## a-In-Ga-O (cation ratio In:Ga = 1:2), In atom (with a share of the trapped electrons; neighbours O at 2.13, 2.21, 2.27 and 2.57 Å; nearest metal In at 3.15 Å; 2.41 Å from the defect) at interstitial H (charge -1; as a hydroxyl; nearest metals In at 2.4 Å, In at 2.7 Å, In at 2.7 Å, In at 2.8 Å and In at 3.0 Å)
r2SCAN results
remark: not checked against measurements; a learned potential made the glass; it may ionize in a larger cell; metals trap two of the electrons, and in HSE06 such forms are almost never as stable as charge +1; includes a lasting rearrangement of the glass; without the cell's charged background, about 0.2 eV higher per unit of positive charge; with the core hole its sign may differ
initial-state In 1s binding-energy shift (relative to its element's mean in the defect-free film): -0.17 eV
initial-state In 1s binding-energy shift (relative to the same atom without the defect): -0.53 eV

## interstitial O in a stack of monoclinic HfO2(001) between Ti3AlC(001) electrodes, 2.1 Å from the electrode's outer plane at interface 2, 7.5×10¹³ per cm²
PBEsol results
remark: one site in one model; includes a wider rearrangement of the stack; not checked against measurements
formation energy at the electrode's Fermi level (against O2 molecules): -5.36 eV

## Al [Fm-3m, No. 225], (111) cleavage with H occupying interstitial sites on the fracture plane, hydrogen sheet concentration 1.61/nm², equivalent to 1 in every 9 primitive planar cells, neutral supercell, split at an interlayer distance of 2.30 Å
r2SCAN results
remark: not checked against measurements
relaxed work of separation (both faces together): 1.723 J/m²

## dissociative electron attachment to gas-phase MnO2Cl yielding MnO2⁻ + Cl
PBE0-D3(BJ)//ωB97X-D3(BJ) results
remark: not checked against measurements; a ground state's spin is unsure
thermochemical threshold energy at 0 K: 0.73 eV

## a-In-Ga-O (cation ratio In:Ga = 1:1), O atom (bonded to 1 In and 2 Ga at 1.86 to 2.20 Å), quenched sample no. 4, free of defects
HSE06 on r2SCAN geometries results
remark: such values missed their lab check; a learned potential made the glass
quadrupole coupling C_Q of ¹⁷O: 5.98 MHz

## clean (111) surface of platinum, reaction Ru(tmm)(CO)3 → C7H5O3Ru* + H* (by C-H scission; Ru(tmm)(CO)3 = tricarbonyl(trimethylenemethane)ruthenium) at a full inhibitor layer of aniline (bound by aniline → aniline*; 1.8 per nm²), slab cell with a surface area of 1.67 nm²
optB88-vdW//r2SCAN+rVV10 results
remark: not checked against measurements; no path to this product was searched; the inhibitors move aside, over an unknown barrier
reaction energy (from the separated reactants to the adsorbed products): -1.81 eV

## O_i in a-Ga-Zn-O (Ga:Zn = 1:5), site where the 0 charge state forms a peroxide anion, each O coordinated to two Zn, at 2.03 and 2.04 Å for one O and 1.90 and 2.16 Å for the other
HSE06 results
remark: a learned potential made the glass; not checked against measurements, and a related check on crystals missed; the RPA puts such levels lower in energy; one site in one model
transition level below conduction band (0/-2): 1.38 eV

## a-InGaZnO (In:Ga:Zn = 3:1:1), O atom (bonded to 1 In and 2 Ga; 3.20 Å from the defect) at an O vacancy holding two H (charge +2; as one H on metal and a hydroxyl; the missing O was bonded to 3 In and 1 Ga; nearest metals Ga at 1.7 Å, In at 2.3 Å, In at 2.6 Å, In at 2.9 Å and In at 3.3 Å)
r2SCAN results
remark: such values missed their lab check; a learned potential made the glass
quadrupole coupling C_Q of ¹⁷O: 4.94 MHz
field-gradient asymmetry η: 0.55

## beta-Ga2O3, Hg-for-Ga substitution (Hg_{Ga}), minimum-energy configuration at every charge state
r2SCAN results
remark: not checked against measurements
transition level above valence band (+1/0): 0.52 eV
pressure coefficient of the transition level's height above the valence band (+1/0): 11 meV/GPa
pressure coefficient of the transition level's depth below the conduction band (+1/0): 34 meV/GPa

## monoclinic HfO2, B-for-Hf substitution (B_{Hf}), charge +1, spin 1, about C1 symmetry, nucleus: Hf with 7 O at 2.02 to 2.34 Å, 4.03 Å from the atom with the most spin
PBEsol on HSE06 geometries results
remark: a lower, rearranged state exists
net spin on the atom (in its Voronoi cell): -0.010 electrons

## clean TiN (100) facet, reaction WCl5 → WCl4* + Cl*, slab cell with a surface area of 1.16 nm²
r2SCAN+rVV10 results
Bader charge of the reacting Ti atom at the transition state: 1.77 e
Bader charge of the reacting W atom at the transition state: 1.49 e
Bader charge of the reacting Cl atom at the transition state: -0.67 e

## dissociative electron attachment to gas-phase GeCl2Br2 yielding GeClBr2⁻ + Cl
PBE0-D3(BJ)//ωB97X-D3(BJ) results
remark: not checked against measurements
thermochemical threshold energy at 0 K: -0.12 eV

## gas-phase dissociative ionization e⁻ + GeH3(vinyl) → GeH3⁺ + C2H3 + 2 e⁻
CCSD(T)//ωB97X-D3(BJ) results
remark: not checked against measurements
thermochemical threshold energy at 0 K: 11.63 eV

## gas-phase reaction Ru(EtCp)(dmpd) + H2O → Ru(EtCp)(OH) + Hdmpd, dmpd: 2,4-dimethylpentadienyl
r2SCAN-D4//PBE0-D3(BJ) results
remark: not checked against measurements; the saddle lies below the separated products; the barrier from the reactants' complex may be much higher
activation enthalpy at 298 K (one step, from separated reactants): 57.1 kJ/mol

## clean β-Si3N4(0001) surface, Hf atom (bonded to 4 N, and to 3 N of the surface) of intact adsorbed Hf(NMe2)4, surface coverage 0.67 nm⁻²
r2SCAN on r2SCAN+rVV10 geometries results
remark: the surface is metastable, as it has a lower form; partly dissociated, with a bond stretched by over 18%
Bader charge of Hf (ground state): 2.46 e

## a vacancy of Ga in free-standing monolayer GaS
HSE06 results
remark: one charge is never the lowest in HSE06 (negative U); such values missed their lab check
transition level above valence band (+1/0): 1.05 eV
transition level below conduction band (+1/0): 2.19 eV
transition level relative to the vacuum level (+1/0): -5.73 eV
transition level above valence band (0/-1): 0.92 eV
transition level below conduction band (0/-1): 2.32 eV
transition level relative to the vacuum level (0/-1): -5.86 eV

## the gas-phase dissociative electron attachment e⁻ + NbO2F → NbO2 + F⁻
B2GP-PLYP-D3(BJ)//ωB97X-D3(BJ) results
remark: not checked against measurements
thermochemical threshold energy at 0 K: 2.65 eV

## Cl adatom on Co/Si-terminated CoSi(100) at an initial Si adatom coverage of 16.6 nm⁻², lateral cell area: 1.56 nm²
rev-vdW-DF2 results
remark: this method missed its lab check on clean surfaces; the surface itself rearranges; the layer rearranges into a lower form than its reference; the clean surface's cell may differ in width
change in adsorption energy from the clean surface (positive if weaker): -0.92 eV

## gas-phase DEA reaction Si2H5Cl + e⁻ → SiH3SiHCl + H⁻, parent molecule: chlorodisilane
ωB97M-V//ωB97X-D3(BJ) results
remark: not checked against measurements
thermochemical threshold energy at 0 K: 3.01 eV

## pristine (110) facet of Ta, ordered monolayer of the phosphonic acid C12H27O3P (R-PO(OH)2 → RPO3* + H2, R = dodecyl)
BEEF-vdW on rev-vdW-DF2 geometries results
remark: this kind of calculation missed its lab check
packing density with the lowest energy per molecule (out of 3.72, 4.35 and 5.21): 3.72 molecules/nm²

## Pb(H2PO4)(H2O)4⁺ (aq), roughly square pyramidal, singlet, ligand bound by 1 phosphoryl O, protonated at phosphoryl O ×2; ligand, in any protonation state: phosphate
ωB97M-V/SMD//B3LYP-D4 with 12 explicit outer waters results
total intrinsic atomic orbital charge on the outer waters: 0.21 e

## Si vacancy near the interface of SiO2 on 4H-SiC(11-20), at a depth of 3.8 Å in the 4H-SiC from interface 2, site bound to 4 C
HSE06 results
remark: one site in one model; this method missed its lab check
vertical level above valence band of 4H-SiC (charge -1 to -2): 2.70 eV
relaxation energy after the vertical transition (charge -1 to -2): 0.40 eV
vertical level above valence band of 4H-SiC (charge -2 to -1): 1.94 eV
relaxation energy after the vertical transition (charge -2 to -1): 0.36 eV
mass-weighted displacement ΔQ between the charge states (-1/-2): 1.0 amu^½ Å

## adlayer of dmap on Al/Ni-terminated NiAl(110), 1.64 nm² cell, dmap: 1-dimethylamino-2-propoxide
optB88-vdW//rev-vdW-DF2 results
remark: not checked against measurements
mean formation energy per adsorbate (0.6 per nm², against CH4(g), H2O(g), NH3(g) and H2(g)): 2.67 eV
mean formation energy per adsorbate (1.2 per nm², against CH4(g), H2O(g), NH3(g) and H2(g)): 2.85 eV
mean formation energy per adsorbate (1.8 per nm², against CH4(g), H2O(g), NH3(g) and H2(g)): 2.86 eV
mean formation energy per adsorbate (2.4 per nm², against CH4(g), H2O(g), NH3(g) and H2(g)): 3.05 eV
mean formation energy per adsorbate (3.0 per nm², against CH4(g), H2O(g), NH3(g) and H2(g)): 3.19 eV
mean formation energy per adsorbate (4.3 per nm², against CH4(g), H2O(g), NH3(g) and H2(g)): 3.43 eV

## AlMe3 adsorbed on amorphous InGaZnO4 with 6.9 OH per nm², molecularly adsorbed at 0.86 per nm²
rev-vdW-DF2//r2SCAN+rVV10 results
remark: not checked against measurements; one small patch, and a learned potential made the glass; the surface is metastable, as it has a lower form; at best metastable, as a reacted form is lower in r2SCAN+rVV10
adsorption energy (against half a free Al2Me6 molecule): -1.14 eV

## a-In-Ga-O (cation ratio In:Ga = 1:5), O atom (bonded to 3 Ga at 1.82 to 2.32 Å), quenched sample no. 2, free of defects
r2SCAN with semicore states results
remark: such values missed their lab check; a learned potential made the glass
quadrupole coupling C_Q of ¹⁷O: 5.03 MHz

## Sc,Ta:ZrO2, orthorhombic Pbcn, 12.5% Sc + 12.5% Ta on cation sites, fully relaxed Zr24Sc4Ta4O64 supercell, one special quasi-random structure
r2SCAN+rVV10 results
effective coordination number of Sc: 5.8
mean bond length of Sc: 2.108 Å
effective coordination number of Zr: 5.7
mean bond length of Zr: 2.092 Å
effective coordination number of Ta: 5.7
mean bond length of Ta: 1.982 Å

## SiCl3N(C(CH3)(NCH(CH3)2))(CH(CH3)2) adsorbed on Co/Si-terminated CoSi2(110)
rev-vdW-DF2 results
remark: a lower, chelated state may have been missed
zero-point energy change on adsorption: -0.03 eV
net Bader charge on the adsorbate: -0.07 e
work function change on adsorption (one adsorbate per 1.62 nm²): -0.37 eV
highest harmonic wavenumber of the adsorbate: 3061 cm-1

## Mo(110), with half a layer of O in threefold hollows (2×1), surface Mo atom (bonded to O and 10 Mo, and to Cl of the adsorbate; 1.1 Å below the adsorbate-free surface's top heavy atom; one of 2 alike) beside reacted BCl3 (split into BCl2 (on Mo and O) and Cl (on Mo)), coverage 0.89 per nm²
r2SCAN ΔSCF on r2SCAN+rVV10 geometries results
remark: its lab check passed, but had no case like this; other products may be lower
core-level Mo 3d5/2 binding energy (from the Fermi level, calibrated to one measured line): 228.05 eV
core-level Mo 3d5/2 binding-energy shift (relative to the substrate's own line): 0.15 eV
initial-state part of the Mo 3d5/2 shift (relative to the substrate's own line): 0.29 eV
final-state (screening) part of the Mo 3d5/2 shift (relative to the substrate's own line): -0.14 eV

## S_Ru in Ru(0001) (site depth 4.2 Å)
r2SCAN+rVV10 on rescaled rev-vdW-DF2 geometries results
remark: the same calculation in rev-vdW-DF2 missed its lab check on pure metals
substitution energy (S taken from gaseous H2S minus H2, Ru returned to solid Ru): 2.03 eV

## α-cristobalite SiO2(101) surface with 4.9 single silanols/nm², etch step (*O)GeF3 + HCl(g) → *OH + GeClF3(g) (HCl breaking the last Ge-O back bond; once the site has reacted with 2 HF; Ge in place of the reacting Si atom; the site also has a dative bond to *OH), 1.63 nm² slab model
r2SCAN+rVV10 results
change in the cell's outward dipole (after the step, with any gaseous product gone, from the surface before the step): 0.05 e Å

## gaseous BiOF⁺, doublet, cation of: fluorooxobismuth
ωB97X-D3(BJ) results
harmonic wavenumber (mode 1 of 3 in ascending order): 176 cm-1
harmonic wavenumber (mode 2 of 3 in ascending order): 649 cm-1
harmonic wavenumber (mode 3 of 3 in ascending order): 672 cm-1

## gas-phase dissociation Al(tBu)Cl2 → AlCl2 + tBu
CCSD(T)//ωB97X-D3(BJ) results
remark: not checked against measurements
bond dissociation energy at 0 K: 3.07 eV